Within HISS, substitutional Mn on the B site in cubic BAs (net spin moment: 3 μB for charge +1, 4 μB for charge 0) (remark: may be a broken-symmetry spin state) is found to have a generalized coordinate change ΔQ, charge states +1/0 of 1.66 amu^½ Å and a maximum atomic displacement between charge states +1 and 0 of 0.08 Å.

P on C's site next to interstitial C in 4H-SiC in P63mc (on the quasi-cubic site of C, net spin 0 μB at charge +3 and 1 μB at charge +2, in a metastable form at charge +3) was studied in r²SCAN (remark: it has rearranged away from the named sites; the pair isn't bound at some charges; one charge would lose its carrier to a band), where its generalized coordinate change ΔQ, charge states +3/+2 equals 3.60 amu^½ Å and its maximum atomic displacement between charge states +3 and +2 equals 0.77 Å.

C on Ge's site next to N on Ge's site in diamond-cubic Ge in Fd-3m (net spin 1 μB at charge -2 and 0 μB at charge -3) was studied in HISS (remark: it has rearranged away from the named sites; one charge is never the lowest (negative U)), where its generalized coordinate change ΔQ, charge states -2/-3 equals 2.81 amu^½ Å and its maximum atomic displacement between charge states -2 and -3 equals 0.14 Å.

Within DD-r2SCAN, an interstitial H atom next to a Si vacancy in low quartz (SiO2) (net spin moment: 0 μB for charge -1, 1 μB for charge -2) (remark: one charge is never the lowest (negative U)) is found to have a generalized coordinate change ΔQ, charge states -1/-2 of 7.20 amu^½ Å and a maximum atomic displacement between charge states -1 and -2 of 1.12 Å.

Within r²SCAN, Sc on Zn's site in ZnTe in F-43m (net spin 0 μB at charge +1 and 1 μB at charge 0) is found to have a generalized coordinate change ΔQ, charge states +1/0 of 1.88 amu^½ Å and a maximum atomic displacement between charge states +1 and 0 of 0.05 Å.

Substitutional Ta on the Hf site in HfZrO4 in Pc (net spin moment: 2 μB for charge -1, 1 μB for charge -2) was studied in DD-r2SCAN (remark: one charge is never the lowest (negative U)), where its generalized coordinate change ΔQ, charge states -1/-2 equals 8.38 amu^½ Å and its maximum atomic displacement between charge states -1 and -2 equals 0.53 Å.

Substitutional Y on the Al site in AlN (net spin moment: 1 μB for charge +1, 0 μB for charge 0) was studied in DD-r2SCAN, where its generalized coordinate change ΔQ, charge states +1/0 equals 1.76 amu^½ Å and its maximum atomic displacement between charge states +1 and 0 equals 0.16 Å.

Within HSE06, a Te self-interstitial in CdTe (net spin moment: 0 μB for charge +2, 1 μB for charge +1) (remark: the same atoms are lower as another defect) is found to have a generalized coordinate change ΔQ, charge states +2/+1 of 18.01 amu^½ Å and a maximum atomic displacement between charge states +2 and +1 of 1.00 Å.

A vacancy of S in 2H-WS2 in P63/mmc (net spin 0 μB at charge 0 and 1 μB at charge -1) was studied in HISS, where its generalized coordinate change ΔQ, charge states 0/-1 equals 1.75 amu^½ Å and its maximum atomic displacement between charge states 0 and -1 equals 0.07 Å.

Within HISS, a W vacancy in 2H-WSe2 in P6_3/mmc (net spin moment: 2 μB for charge -2, 1 μB for charge -3) (remark: the spin is unsure; an unsure charge correction) is found to have a generalized coordinate change ΔQ, charge states -2/-3 of 2.07 amu^½ Å and a maximum atomic displacement between charge states -2 and -3 of 0.06 Å.

Substitutional Os on the Ti site in antiferrodistortive SrTiO3 (net spin moment: 2 μB for charge 0, 1 μB for charge -1) was studied in HSE06 (remark: depends on the cell's size; may include a distortion of the host itself), where its generalized coordinate change ΔQ, charge states 0/-1 equals 1.47 amu^½ Å and its maximum atomic displacement between charge states 0 and -1 equals 0.08 Å.

Substitutional Li on the Al site in α-Al2O3 (net spin moment: 1 μB for charge -1, 0 μB for charge -2) was studied in HSE06, where its generalized coordinate change ΔQ, charge states -1/-2 equals 1.51 amu^½ Å and its maximum atomic displacement between charge states -1 and -2 equals 0.16 Å.

Within HISS, substitutional Y on the Ti site in anatase TiO2 (net spin moment: 2 μB for charge +1, 1 μB for charge 0) (remark: the same atoms are lower as another defect) is found to have a generalized coordinate change ΔQ, charge states +1/0 of 3.06 amu^½ Å and a maximum atomic displacement between charge states +1 and 0 of 0.26 Å.

Within DD-r2SCAN, Ge on Ga's site next to Li on Ga's site in wurtzite GaN in P63mc (net spin 1 μB at charge 0 and 0 μB at charge -1) is found to have a generalized coordinate change ΔQ, charge states 0/-1 of 1.86 amu^½ Å and a maximum atomic displacement between charge states 0 and -1 of 0.23 Å.

Substitutional Ag on the Zr site in baddeleyite (ZrO2) (spin magnetic moments of 1 and 0 μB in charge states +2 and +1, respectively, metastable in charge state +1) was studied in DD-r2SCAN (remark: the same atoms are lower as another defect), where its generalized coordinate change ΔQ, charge states +2/+1 equals 2.43 amu^½ Å and its maximum atomic displacement between charge states +2 and +1 equals 0.13 Å.

Substitutional Mn on the Hf site in tetragonal HfSiO4 in I4_1/amd (net spin moment: 4 μB for charge +1, 3 μB for charge 0) was studied in DD-r2SCAN (remark: the spin is unsure), where its generalized coordinate change ΔQ, charge states +1/0 equals 2.76 amu^½ Å and its maximum atomic displacement between charge states +1 and 0 equals 0.15 Å.

Tc on C's site in C in Fd-3m (net spin 1 μB at charge 0 and 0 μB at charge -1) was studied in DD-r2SCAN, where its generalized coordinate change ΔQ, charge states 0/-1 equals 0.18 amu^½ Å and its maximum atomic displacement between charge states 0 and -1 equals 0.01 Å.

Within HISS, a Ge vacancy in tetragonal GeO2 (net spin moment: 2 μB for charge -2, 1 μB for charge -3) is found to have a generalized coordinate change ΔQ, charge states -2/-3 of 2.38 amu^½ Å and a maximum atomic displacement between charge states -2 and -3 of 0.17 Å.

An interstitial H atom next to a Ga vacancy in β-Ga2O3 in C2/m (at the Ga site with 4 O neighbors (average distance 1.84 Å), spin moment 1 μB in the -1 charge state and 0 μB in the -2 charge state, with the -1 charge state in a metastable structure) was studied in HISS, where its generalized coordinate change ΔQ, charge states -1/-2 equals 2.66 amu^½ Å and its maximum atomic displacement between charge states -1 and -2 equals 0.15 Å.

Within HSE06, a Ge vacancy next to substitutional C on the Si site in zinc-blende SiGe (alloy with ordered site occupancy, spin-only moment 1 μ_B at charge state -1, 0 μ_B at charge state -2) (remark: the same atoms are lower as another defect) is found to have a generalized coordinate change ΔQ, charge states -1/-2 of 1.60 amu^½ Å and a maximum atomic displacement between charge states -1 and -2 of 0.21 Å.

An interstitial Ni atom next to a Bi substitutional in Si (net spin moment: 0 μB for charge +1, 1 μB for charge 0) was studied in r²SCAN (remark: the pair isn't bound at some charges; depends on the cell's size), where its generalized coordinate change ΔQ, charge states +1/0 equals 0.51 amu^½ Å and its maximum atomic displacement between charge states +1 and 0 equals 0.04 Å.

a vacant N site close to the coherent, pseudomorphic Al0.5Ga0.5N/GaN(0001) interface (1.6-Å depth in GaN relative to interface 1, (0001) (Ga-polar) GaN face adjoining Al0.5Ga0.5N, bonded to 4 Ga atoms) was studied in HSE06 (remark: one site in one model; this method missed its lab check), where its offset ΔQ of the potential energy minima in the configuration coordinate diagram, +3/+1 equals 7.5 amu^½ Å.

Within DD-r2SCAN, substitutional Li on the Be site in wurtzite BeO (net spin moment: 1 μB for charge 0, 0 μB for charge -1) is found to have a generalized coordinate change ΔQ, charge states 0/-1 of 1.17 amu^½ Å and a maximum atomic displacement between charge states 0 and -1 of 0.26 Å.

Within HSE06, a near-interfacial O vacancy in the Al2O3/InP(001) heterostructure (In-terminated substrate) (5.8 Å into the amorphous Al2O3 from interface 1, the upper cation-terminated (001) face of InP against Al2O3, at a site bonded to 3 Al) (remark: one site in one model; one charge is only metastable; this method missed its lab check; includes rebonding) is found to have an offset ΔQ of the potential energy minima in the configuration coordinate diagram, +1/0 of 12.1 amu^½ Å.

Within HSE06, V_Ga close to the coherent In0.5Ga0.5As/InP(001) heterointerface, In0.5Ga0.5As strained to InP (distance from interface 1 into In0.5Ga0.5As = 8.1 Å, 4 bonds to As) (remark: one site in one model; one charge is only metastable; the defect moves or rebonds away from this site; not converged with the cell's size; this method missed its lab check; includes rebonding) is found to have an offset ΔQ of the potential energy minima in the configuration coordinate diagram, +3/+1 of 34.0 amu^½ Å.

Within HSE06, substitutional Fe on the La site in hexagonal La2O3 in P-3m1 (spin magnetic moments of 6 and 7 μB in charge states +3 and +2, respectively, metastable in charge state +3) (remark: the same atoms are lower as another defect; may be a broken-symmetry spin state) is found to have a generalized coordinate change ΔQ, charge states +3/+2 of 3.40 amu^½ Å and a maximum atomic displacement between charge states +3 and +2 of 0.14 Å.

Bi on Al's site in rhombohedral LaAlO3 in R-3c (net spin 0 μB at charge +2 and 1 μB at charge +1) was studied in r²SCAN (remark: one charge is never the lowest (negative U)), where its generalized coordinate change ΔQ, charge states +2/+1 equals 1.49 amu^½ Å and its maximum atomic displacement between charge states +2 and +1 equals 0.10 Å.

Within HSE06, substitutional Ti on the Si site next to substitutional C on the Si site in β-Si3N4 (spin magnetic moments of 0 and 1 μB in charge states -2 and -3, respectively, metastable in charge state -3) (remark: the spin is unsure) is found to have a generalized coordinate change ΔQ, charge states -2/-3 of 1.44 amu^½ Å and a maximum atomic displacement between charge states -2 and -3 of 0.18 Å.

Within HSE06, an interstitial Ni atom in monoclinic HfO2 in P2_1/c (net spin moment: 0 μB for charge 0, 1 μB for charge -1) (remark: one charge is never the lowest (negative U)) is found to have a generalized coordinate change ΔQ, charge states 0/-1 of 2.53 amu^½ Å and a maximum atomic displacement between charge states 0 and -1 of 0.18 Å.

gallium on the silicon site near the interface of SiO2 on polar-face GaN (interface 2 between GaN (N face, (000-1)) and amorphous SiO2, 1.3 Å into the SiO2, mixed site with 1 N and 3 O neighbours) was studied in HSE06 (remark: one site in one model; involves a charge at which the stack's own anions bond to each other; this method missed its lab check; includes rebonding), where its offset ΔQ of the potential energy minima in the configuration coordinate diagram, +1/-1 equals 7.7 amu^½ Å.

Within r²SCAN, an oxygen–indium divacancy in cubic In2O3 (6-fold O-coordinated In site, mean distance 2.19 Å, total magnetic moment 1 μB for q = 0 and 0 μB for q = -1) (remark: one charge is never the lowest (negative U)) is found to have a generalized coordinate change ΔQ, charge states 0/-1 of 2.61 amu^½ Å and a maximum atomic displacement between charge states 0 and -1 of 0.14 Å.

Substitutional Mg on the Sn site in rutile SnO2 in P4_2/mnm (net spin moment: 3 μB for charge +1, 2 μB for charge 0) was studied in HSE06 (remark: the same atoms are lower as another defect; the spin is unsure), where its generalized coordinate change ΔQ, charge states +1/0 equals 2.63 amu^½ Å and its maximum atomic displacement between charge states +1 and 0 equals 0.17 Å.